{"compound": "KRhSe2", "space_group": "R-3m", "system": "(11-20) surface, 3.9 Å film", "method": "GGA-PBEsol", "surface energy [J/m²]": 0.58}
{"compound": "eta-Mn3N2", "space_group": "I4/mmm", "system": "(1 0 1) slab, 8.2 Å thick film", "method": "HSE", "remark": "not the ground state; doubtful: it includes the strain energy of another functional's geometry", "surface energy [J/m²]": 1.40}
{"compound": "SrS3", "space_group": "Aea2", "system": "(0 1 0) slab, 16.1 Å thick film", "method": "r²SCAN", "surface energy [J/m²]": 0.32}
{"compound": "ScPdIn2", "space_group": "Cmcm", "system": "(0 0 1) slab, 14.5 Å thick film", "method": "GGA-PBEsol", "surface energy [J/m²]": 1.38}
{"compound": "CsAlTe2", "space_group": "C2/c", "system": "(1 0 0) slab, 11.1 Å thick film", "method": "r²SCAN", "surface energy [J/m²]": 0.18}
{"compound": "WPtCu", "space_group": "P4/nmm", "system": "(1 0 0) slab, 4.1 Å thick film", "method": "PET-OMat-S (machine-learned potential)", "surface energy [J/m²]": 2.29}
{"compound": "LiCaGaN2", "space_group": "P2_1/c", "system": "(0 1 0) slab, 13.8 Å thick film", "method": "r²SCAN", "surface energy [J/m²]": 1.45}
{"compound": "Pb5SnS4Se2", "space_group": "P-3m1", "system": "(10-10) slab, 7.3 Å thick film", "method": "HSE", "remark": "doubtful: it includes the strain energy of another functional's geometry", "surface energy [J/m²]": 0.27}
{"compound": "bcc Na", "system": "(1 1 1) slab, 14.5 Å thick film", "method": "r2SCAN+D3(BJ)", "remark": "doubtful: it includes the strain energy of another functional's geometry", "surface energy [J/m²]": 0.33, "measured": "Na (Im-3m): mean surface energy = 0.28 J/m²"}
{"compound": "In2AlSb3", "space_group": "Pmmn", "system": "(0 1 0) slab, 11.7 Å thick film", "method": "HSE", "remark": "doubtful: it includes the strain energy of another functional's geometry", "surface energy [J/m²]": 0.34}
{"compound": "Rh4Ni3Ge", "space_group": "I4/mmm", "system": "(1 0 0) slab, 7.6 Å thick film", "method": "PET-OMat-S (machine-learned potential)", "surface energy [J/m²]": 1.93}
{"compound": "YIr2O6", "space_group": "P-31m", "system": "(11-20) surface, 5.2 Å film", "method": "GGA-PBEsol", "remark": "not the ground state; doubtful", "surface energy [J/m²]": 1.37}
{"compound": "Ag3Cu2Al3", "space_group": "P3m1", "system": "(11-20) slab, 5.7 Å thick film", "method": "LDA", "remark": "doubtful: it includes the strain energy of another functional's geometry", "surface energy [J/m²]": 1.36}
{"compound": "GaAl2BN4", "space_group": "I-4", "system": "(1 0 0) slab, 10.6 Å thick film", "method": "WC", "remark": "doubtful: it includes the strain energy of another functional's geometry", "surface energy [J/m²]": 4.68}
{"compound": "PdNi2P", "space_group": "Cmcm", "system": "(0 0 1) slab, 6.5 Å thick film", "method": "SCAN+rVV10", "remark": "doubtful: it includes the strain energy of another functional's geometry", "surface energy [J/m²]": 2.29}
{"compound": "VRh2Pt", "space_group": "Ama2", "system": "(1 0 0) slab, 8.6 Å thick film", "method": "r2SCAN+SOC", "remark": "doubtful: it includes the strain energy of another functional's geometry", "surface energy [J/m²]": 2.31}